orthorhombic TaRb₃S₂Se₂ (space group Fmm2) by DFT (PBEsol) -> εs 7.3
tetragonal AuPdZr₄ (space group P4/mmm) by HSE06 hybrid DFT -> elastic stiffness constant C33 153.6 GPa, elastic stiffness constant C44 73.73 GPa, Poisson's ratio from the Hill-averaged bulk and shear moduli 0.315, longitudinal wave speed cL in a polycrystal 4.722 km/s, polycrystalline shear wave velocity 2.455 km/s, elastic Debye temperature θD 298.7 K
trigonal AlGaNP (space group P3m1), under uniaxial strain of -2.25% in the [11-20] direction, other dimensions fixed by SOGGA11 -> strain energy 5.008 meV/atom, uniaxial stress (tension positive) -4.654 GPa
tetragonal CuTa₃ (space group P4/mmm) by EAM (force field) -> atomic volume 16.5 A^3/atom
orthorhombic Rh₂TiGe₂ (space group Fmmm) by PET-OMAD-S (machine-learned potential) -> maximum zone-centre phonon frequency ω_max of the modelled cell 347.8 cm^-1
monoclinic Ga₂S₂Te (space group Cc) by GW (G0W0 from PBEsol) -> computed band-gap energy 2.77 eV
orthorhombic Cu₅Au₃ (space group Cmmm), under 9 GPa by DFT (PBEsol) (remark: without LO-TO splitting) -> maximum zone-center phonon frequency (no LO-TO splitting) 241 cm^-1
monoclinic Ba₂SiS₄ (space group P2₁/m) by DFT (PBEsol) -> conduction-band effective mass 0.90 m₀
La2Co2O3S2 (space group I4/mmm) by r2SCAN meta-GGA (remark: not the ground state) -> density ρ 5.914 g cm⁻³, avg. NN distance rNN 2.286 Å, lattice parameter along the a axis 3.983 Å, lattice constant c 17.98 Å, average distance from the Co site to its 2 nearest neighbors 1.991 Å
trigonal Ag₂PbSe₂ (space group P-3m1) by DFT (PBEsol) -> lowest optical phonon frequency at Γ (imaginary shown as negative) 50.91 cm^-1
hexagonal TaLiO₂ (space group P6₃/mmc) by HISS -> computed band-gap energy 3.01 eV
cubic OsNbLiSi (space group F-43m) by SCAN -> computed direct gap Eg,dir 1.639 eV
monoclinic Rh₂Mn₂Ca₂As₃P (space group C2) by DFT (PBEsol) (remark: doubtful: it relaxed to a cell whose proportions differ from the given one's by over 8%) -> atomic volume 16.5 A^3/atom
tetragonal Sn₈CoMn₃ (space group P422) by r2SCAN meta-GGA -> N(E) within ~0.4 eV of EF 0.521 states/eV per atom, spin polarization P close to the Fermi level -5.93 %, maximum local spin moment 4.005 μ_B
c-BAs, uniaxial strain ε = -2% along [001] by r2SCAN meta-GGA -> computed direct gap Eg,dir 3.178 eV; vs measured: unstrained BAs (F-43m): smallest direct gap 4.12 eV (298 K, ellipsometry)
CsZnAs (space group P63/mmc) by MS2 -> formation energy from the elements -0.41 eV per atom